Computed values

HfSi2GeO8 (Cmmm) | DFT-HSE06 | calculated band gap: 5.1 eV
Rb2AuAs (Cmcm) | evGW0@r²SCAN | calculated band gap: 1.9 eV
Ca₃HfZr₂N₆ (C2/m) | SOGGA | calculated band gap: 0.3 eV
BeAg₂I₃Br (Cm) | DFT-HSE06 | calculated band gap: 3.6 eV
LaBiAl2O6 (R3), +3% biaxial strain in the (0001) plane | CAM-B3LYP+SOC | calculated band gap: 6.7 eV
chalcopyrite silver thiogallate (I-42d), biaxial ε∥ = +1.5%, (110) plane | DD-r²SCANH | calculated band gap: 2.5 eV [measured: unstrained AgGaS2 (chalcopyrite, I-42d): band gap 2.73 eV (300 K)]
B₂NAs (P-4m2), uniaxially strained by -1.6% along [001] | CAM-B3LYP | calculated band gap: 3.8 eV
Pb2Sn3HgSe6 (Cm), on the lattice of Pb2Sn3HgS6 | DFT-r2SCAN | calculated band gap: 0.0 eV
3R-molybdenum disulphide (R3m), +2% strain along [1-100], no Poisson relaxation | LDA (VWN) | calculated band gap: 0.9 eV
BaAs2B2O7 (R32) | AM05 | calculated band gap: 3.8 eV
zinc(II) oxide (P3m1) | rev-vdW-DF2 | calculated band gap: 0.7 eV [measured: ZnO (P63mc): band gap 3.3 eV (298 K)]
Mg₂Cd₅STe₆ (R3m), biaxial ε∥ = +1.2%, (0001) plane | DFT-HSE06 | calculated band gap: 1.3 eV
MgYZn₂Al (I-4m2) | DFT-HSE06 | calculated band gap: 0.0 eV
Ti₂RhPtGa₂ (P-6m2) | BLYP | calculated band gap: 0.0 eV
Ru₂N (R-3m), at a pressure of 8 GPa | r²SCAN+SOC | calculated band gap: 0.0 eV
B3 quicklime | HSE12s | calculated band gap: 4.9 eV [measured: CaO (Fm-3m): band gap 7.0 eV]
InAl3Ga2N6 (Cm), -3% biaxial strain in the (001) plane | DFT-HSE06 | calculated band gap: 3.9 eV
ordered Sc₀.₄In₀.₄Al₀.₂N (R-3m), at a pressure of 4.5 GPa | PBE0 | calculated band gap: 3.4 eV
CsRbLi₂SnSe₄ (P2) | DFT-r2SCAN | calculated band gap: 2.1 eV
Cs2BaH4 (I4/mmm) | DD-r²SCANH | calculated band gap: 5.0 eV
ordered Zr₀.₅Ti₀.₅VSi (P4mm), cell parameters taken from ZrTiTa₂Si₂ | DFT-HSE06 | calculated band gap: 0.0 eV
In₂Au₃Sb₅ (R3m) | HISS | calculated band gap: 0.0 eV
La₃YPd₄O₁₀ (Pm) | DD-RSH-CAM+SOC | calculated band gap: 3.9 eV
BaCaMgTe₃ (Cmcm), biaxial ε∥ = +1.5%, (100) plane | DFT-PBEsol | calculated band gap: 1.4 eV
YAgGa₂Al (I-4m2) | DFT (LDA) | calculated band gap: 0.0 eV
SbNO (Cc) | PBE0 | calculated band gap: 3.5 eV
barium telluride (P6₃/mmc) | evGW0@PBEsol | calculated band gap: 2.4 eV
Fe₆GaGe (P4/mmm) | PBEsol+DMFT | calculated band gap: 0.0 eV
ordered ScIn₀.₅Ga₀.₅O₃ (P-3m1), uniaxially strained by -1% along [0001] | RS-DDH | calculated band gap: 4.1 eV
K3VO4 (I-42m), -2% biaxial strain in the (001) plane | DFT-HSE06 | calculated band gap: 5.2 eV
Mg₃GeO (Pm-3m) | DFT-HSE06 | calculated band gap: 0.0 eV
MgCu2GeTe4 (I-42m) | GW (G₀W₀@r²SCAN) | calculated band gap: 0.7 eV